Simulation summary

tetragonal Zn3AuPt2 (P4/mmm) by AM05 -> ΔEf -0.45 eV per atom